Calculated properties

## orthorhombic BiKPb (Imma)
r²SCAN results
remark: doubtful: the k-mesh, or the interpolation on it, may be too coarse
formation energy: -0.4 eV per atom

## monoclinic Cl₆LuY (C2)
r2SCAN+D3(BJ)-ATM results
formation energy: -2.7 eV per atom

## orthorhombic Al₁₀Ba₁₀BiIn (Pmm2)
r2SCAN+rVV10 results
formation energy: -0.5 eV per atom

## TeCrO6 (Pm)
GGA-PBE results
remark: doubtful: it includes the strain energy of another functional's geometry
formation energy: -0.8 eV per atom